Simulation summary

Calculations on an In atom (neighbours O at 2.05, 2.07, 2.18, 2.19 and 2.32 Å; nearest metal Ga at 3.22 Å; 7.83 Å from the defect) at an O vacancy (charge +1; the missing O was bonded to 1 Ga and 2 Zn; nearest metals Ga at 1.8 Å, Zn at 1.9 Å, Zn at 2.2 Å, Zn at 3.2 Å and Zn at 3.5 Å) in low-density non-crystalline InGaZnO₄ (mass density 5.53 g/cm³) with HSE06 on r2SCAN geometries (remark: not checked against measurements; a learned potential made the glass; this method's Ga and In couplings were 30 to 70% too small in two measured radicals; the isotropic part lacks core polarization; this form is never the stable one in HSE06) yield a ¹¹⁵In Fermi contact hyperfine coupling of 156 MHz, a ¹¹⁵In hyperfine interaction along the principal axis of weakest coupling of 153 MHz, an intermediate-magnitude principal value of the ¹¹⁵In hyperfine tensor of 153 MHz and a ¹¹⁵In HFCC (largest-magnitude principal component) of 162 MHz.